Within r2SCAN meta-GGA, GaAlP2 in P-4m2 is found to have a vibrational Helmholtz energy A_vib at 50 K of 52 meV per atom, a vibrational Helmholtz energy A_vib at 100 K of 50 meV per atom, a vibrational Helmholtz energy A_vib at 200 K of 39 meV per atom, a vibrational Helmholtz energy A_vib at 298 K of 20 meV per atom, a vibrational Helmholtz energy A_vib at 600 K of -79 meV per atom and a vibrational Helmholtz energy A_vib at 1000 K of -268 meV per atom. Within r2SCAN and r2SCAN+rVV10, ordered Mg0.2Zn0.8Te in P3m1 is found to have a wavenumber of the highest-lying longitudinal polar phonon of 304 cm⁻¹. In experiments on CuInSe2 (I-42d), the linear thermal expansion coefficient is 6.6 10⁻⁶/K. Within r2SCAN meta-GGA, chalcopyrite CuInSe2 in I-42d is found to have an orientation-averaged linear CTE (100 K) of 5.1 ppm/°C, an orientation-averaged linear CTE (200 K) of 8.1 ppm/°C, an orientation-averaged linear CTE (300 K) of 8.8 ppm/°C, an orientation-averaged linear CTE (400 K) of 9.1 ppm/°C, an orientation-averaged linear CTE (500 K) of 9.3 ppm/°C and an orientation-averaged linear CTE (700 K) of 9.4 ppm/°C. Pr4Si3S12 in R3c was studied in r2SCAN meta-GGA, where its 1D u_rms(Pr) at 298 K equals 0.113 angstrom, its 1D u_rms(Si) at 298 K equals 0.091 angstrom and its 1D u_rms(S) at 298 K equals 0.109 angstrom. Within r2SCAN meta-GGA, CZTS in I-4 is found to have a maximum squared thickness-shear coupling factor of 0.8 %, a maximum e31,f of a clamped film of 0.21 C/m² and a highest piezoelectric harvester figure of merit of 0.4 GPa. Within r2SCAN meta-GGA, CuInSeS in R3m (remark: may be too low, without LO-TO splitting) is found to have a max. phonon frequency of 285 cm⁻¹. Within r2SCAN meta-GGA, Sr2ZnO3 in Pnma is found to have a 1D u_rms(Sr) at 298 K of 0.079 angstrom, a 1D u_rms(Zn) at 298 K of 0.078 angstrom and a 1D u_rms(O) at 298 K of 0.086 angstrom. Within r2SCAN meta-GGA, Ba4PdO6 in R-3c (300 K) is found to have a cubic force at classical thermal amplitudes (% of harmonic) of 17, a four-phonon scattering as a percentage of all scattering of heat-carrying phonons of 5 and a coherences' conductivity κC as a percentage of total lattice thermal conductivity of 11. Within r2SCAN+rVV10, ordered AgAlTe0.5Se1.5 in C2 (300 K) is found to have a wavenumber below which modes carry 50% of the heat in a polycrystal with 100 nm grains of 38 cm⁻¹ and a wavenumber below which modes carry 90% of the heat in a polycrystal with 100 nm grains of 131 cm⁻¹. Within r2SCAN meta-GGA, gamma′-vanadium pentoxide in Pnma is found to have a nearest-neighbour V–O distance of 1.58 angstrom. Within r2SCAN meta-GGA, Bi10Mo3O24 in C2 is found to have an elastic stiffness constant C11 of 127 GPa, an elastic stiffness constant C12 of 36.5 GPa, an elastic stiffness constant C13 of 45.4 GPa, an elastic stiffness constant C22 of 104 GPa, an elastic stiffness constant C23 of 39.7 GPa and an elastic stiffness constant C33 of 89.1 GPa. PdGeF6 in P-31c (300 K) was studied in r2SCAN meta-GGA, where its phonon thermal conductivity equals 6.4 W/(m K), its kL (no isotope scattering) equals 6.4 W/(m K), its κL at 100 nm grain size equals 4.0 W/(m K), its thermal diffusivity α (lattice only) equals 2.3 mm²/s, its isochoric heat capacity Cv equals 2.77 MJ/(m³ K) and its heat-capacity-weighted anharmonic linewidth-to-frequency ratio in percent equals 2.2. KNaGdTaO5 in P4/nmm was studied in HSE06 hybrid DFT, where its optical permittivity ε_opt equals 3.16, its refractive index (RI) equals 1.78, its linear birefringence equals 0.047, its reflectivity below the band gap equals 0.078 and its αe equals 13.2 Å³ per formula unit. Within r2SCAN+rVV10, SrCa2SnSe4 in P2/m is found to have a max. phonon frequency of 251 cm⁻¹, a highest Γ-point LO phonon wavenumber of 251 cm⁻¹, a phonon band centre of 127 cm⁻¹, a Debye temperature from the mean phonon frequency of 244 K, a largest phonon band gap of 0 cm⁻¹ and a zero-point energy correction of 23.6 meV per atom. RbZn2(BO3)Br2 in R32 was studied in r2SCAN meta-GGA, where its maximum longitudinal piezoelectric stress coefficient equals 0.12 C/m², its maximum longitudinal piezoelectric strain coefficient equals 2.5 pC/N, its maximum shear piezoelectric charge constant equals 5.6 pC/N, its absolute hydrostatic piezoelectric constant dh equals 0.0 pC/N, its maximum g33 over all directions equals 63.4 mV m/N and its (k_t²)_max equals 0.4 %. Within r2SCAN meta-GGA, BaSrMo2O8 in I-4m2 is found to have a ν of the strongest IR band of 826 cm⁻¹, an intensity of the strongest IR band of 3230 km/mol, an infrared intensity sum of 6977 km/mol and a wavenumber of the highest-lying longitudinal polar phonon of 933 cm⁻¹. Within r2SCAN+SOC, holes in orthorhombic copper germanium selenide (remark: The undoped crystal's own electrons and holes change the coefficient by 10 μV/K or more up to 10²¹ per cm³ at 300 K, up to 10²¹ at 600 K and up to 10²¹ at 900 K, and the second set's often at heavier doping and lower temperature too. Those values, of which some even have their sign reversed, hang on the overlap, and on giving electrons and holes the same relaxation time. r2SCAN can close a real gap) is found to have a maximum S²σ/τ at 300 K of 2.3 ×10¹⁰ W/(m K² s), a maximum S²σ/τ at 600 K of 7.9 ×10¹⁰ W/(m K² s) and a maximum S²σ/τ at 900 K of 12 ×10¹⁰ W/(m K² s). BiMgIrO6 in P-31c (300 K) was studied in r2SCAN meta-GGA, where its phonon thermal conductivity in the a direction inside one 100 nm grain equals 4.4 W/(m K), its κL ∥ b (within one 100 nm grain) equals 4.4 W/(m K) and its κL along c in a single 100 nm grain equals 2.0 W/(m K). Within r2SCAN+U, BaCrF6 in C2/m is found to have a % change in a per 1% change in cell volume of 0.28, an axial strain εb (%) at a volume strain of 1% of 0.39 and a percentage lattice strain Δc/c at 1% volume dilatation of 0.32. AgCuGa2O4 in P-6m2 was studied in r2SCAN meta-GGA, where its elastic stiffness constant C11 equals 260 GPa, its elastic stiffness constant C12 equals 93.6 GPa, its elastic stiffness constant C13 equals 92.1 GPa, its elastic stiffness constant C33 equals 480 GPa and its elastic stiffness constant C44 equals 18.6 GPa. Ta5Ni4P4 in I4/m was studied in r2SCAN meta-GGA, where its elastic compliance sum S11 + S12 at 0 K equals 2.55 1/TPa, its elastic compliance constant s13 at T = 0 K equals -1.10 1/TPa and its elastic compliance constant s33 at T = 0 K equals 3.53 1/TPa. Within r2SCAN meta-GGA, ordered Sr0.5Ca0.5O2 in C2/m (remark: without LO-TO splitting) is found to have a highest Γ-point phonon frequency of 926 cm⁻¹. Within r2SCAN+SOC, electrons in CaAuAs in P63/mmc (remark: The undoped crystal's own electrons and holes change the coefficient by 10 μV/K or more up to 10²⁰ per cm³ at 300 K, up to 10²⁰ at 600 K and up to 10²⁰ at 900 K, and the second set's often at heavier doping and lower temperature too. Those values, of which some even have their sign reversed, hang on the overlap, and on giving electrons and holes the same relaxation time. r2SCAN can close a real gap) is found to have a S at carrier concentration 1e+18 cm⁻³ and T = 600 K of 17 μV K⁻¹, a S at carrier concentration 1e+19 cm⁻³ and T = 600 K of 14 μV K⁻¹, a S at carrier concentration 1e+20 cm⁻³ and T = 600 K of -23 μV K⁻¹ and a S at carrier concentration 1e+21 cm⁻³ and T = 600 K of -56 μV K⁻¹. orthorhombic silver gallium sulfide was studied in r2SCAN meta-GGA, where its Kurtz–Perry effective second-harmonic generation coefficient dKP equals 9.18 pm/V, its largest second-harmonic generation d coefficient for all-parallel polarisations equals 19.8 pm/V and its Miller coefficient equals 0.068 pm/V. Rb2Mn3S4 in Ibam was studied in r2SCAN+rVV10, where its average phonon frequency of the Rb atoms equals 74 cm⁻¹, its average phonon frequency of the Mn atoms equals 177 cm⁻¹ and its average phonon frequency of the S atoms equals 227 cm⁻¹. Within r2SCAN meta-GGA, BaCa4Co2N4 in P4/ncc (600 K) is found to have a phonon thermal conductivity of 2.1 W/(m K), a kL (no isotope scattering) of 2.2 W/(m K), a κL at 100 nm grain size of 1.7 W/(m K), a thermal diffusivity α (lattice only) of 1.0 mm²/s, an isochoric heat capacity Cv of 2.08 MJ/(m³ K) and a heat-capacity-weighted anharmonic linewidth-to-frequency ratio in percent of 3.7. ZrCu2P2 in P-3m1 was studied in r2SCAN meta-GGA, where its electrical resistivity at 300 K equals 22 μΩ·cm. Within r2SCAN meta-GGA, Ba3Al2Sn2 in Immm is found to have an electron-phonon interaction constant λel-ph of 0.30, a partial λ of the lowest three phonon branches relative to λ_tot of 11 %, a superconducting transition temperature of 0.00 K, a Tc^aniso of 0.00 K, a renormalized Sommerfeld coefficient γ0(1 + λep) of 7.5 mJ/(K² mol of formula units) and a DOS at EF summed over both spin channels of 0.35 per eV per atom. cuprous oxide in Pn-3m was studied in r2SCAN meta-GGA, where its specific heat capacity at 300 K equals 0.431 J/(g K). Holes in zinc-blende InAs in F-43m was studied in r2SCAN+SOC (remark: The undoped crystal's own electrons and holes change the coefficient by 10 μV/K or more up to 10¹⁹ per cm³ at 300 K, up to 10¹⁹ at 600 K and up to 10²⁰ at 900 K, and the second set's often at heavier doping and lower temperature too. Those values, of which some even have their sign reversed, hang on the gap, and on giving electrons and holes the same relaxation time. r2SCAN usually makes a gap too narrow. HSE06 gives these bands a gap of 0.32 eV), where its S at carrier concentration 1e+18 cm⁻³ and T = 600 K equals -46 μV K⁻¹, its S at carrier concentration 1e+19 cm⁻³ and T = 600 K equals 208 μV K⁻¹, its S at carrier concentration 1e+20 cm⁻³ and T = 600 K equals 183 μV K⁻¹ and its S at carrier concentration 1e+21 cm⁻³ and T = 600 K equals 78 μV K⁻¹. Within r2SCAN meta-GGA, In3AsO7 in C2221 is found to have a formation enthalpy of -1.7 eV per atom. Within HSE06+SOC, TlPt2Se3 in P-3m1 is found to have an intrinsic σ/τ along the a axis at 600 K of 0.0013 ×10¹⁸ per Ω m s, an intrinsic σ/τ along the a axis at 900 K of 0.053 ×10¹⁸ per Ω m s, an undoped electrical conductivity over relaxation time along the c axis at 600 K of 0.0029 ×10¹⁸ per Ω m s and an undoped electrical conductivity over relaxation time along the c axis at 900 K of 0.10 ×10¹⁸ per Ω m s.